Calculations on LaIn2Sb (space group P4/mmm) with r2SCAN+rVV10 yield a CIE L* of 85, a CIE 1976 a* coordinate of 4, a color parameter b* of 8 and a CIELAB chroma C* of 9.
Calculations on KBaB$_5$O$_9$ (space group P2$_1$/c) with r2SCAN yield an energy above hull (E$_{hull}$) of 0.0 meV per atom, a cohesive energy (E$_{coh}$) of 6.45 eV/atom and a volumetric mass density of 3.09 g/cc.
Calculations on CaZrBi$_2$ (space group R$\bar{3}$m) with r2SCAN+rVV10 yield a theoretical band-gap energy of 0.00 eV.
Calculations on La$_2$MgIn$_8$ (space group P4/mmm) with r2SCAN yield a mean Bader effective charge Q$_B$ of La of 1.25 e, a mean Bader effective charge Q$_B$ of Mg of 1.50 e and a mean Bader effective charge Q$_B$ of In of -0.50 e.
Calculations on CaNi$_9$Zn$_2$ (space group P4/mbm) with r2SCAN yield a cell volume per atom of 12.5 Å³ per atom.
With HSE06, we obtain for Rb3ZrS3 (space group C2/m) a theoretical band-gap energy of 0.86 eV.
Calculations on Ra$_3$AlO$_5$ (space group I4/mcm) with r2SCAN yield a mean Bader effective charge Q$_B$ of Ra of 1.60 e, a mean Bader effective charge Q$_B$ of Al of 2.53 e and a mean Bader effective charge Q$_B$ of O of -1.47 e.
With r2SCAN+U, we obtain for Sr$_3$Fe$_2$ZrO$_9$ (space group P$\bar{3}$m1) a nearest-neighbour bond length d(Fe–O) of 1.91 Å, a nearest-neighbour bond length d(Zr–O) of 2.05 Å and a nearest-neighbour bond length d(Sr–O) of 2.72 Å.